{"formula": "W(110) (clean surface)", "case": "surface W atom (bonded to 10 W, and to Se of the adsorbate; level with the adsorbate-free surface's top heavy atom; one of 3 alike) beside reacted H2Se (split into Se (on W) and 2 × H (on W)), adsorbate coverage of 0.88 per nm²", "xc": "r2SCAN+rVV10", "remark": "other products may be lower", "d_min(W–W) [Å]": 2.68, "d_max(W–W) [Å]": 3.34, "r(W_surf–Se_ads) [Å]": 2.53}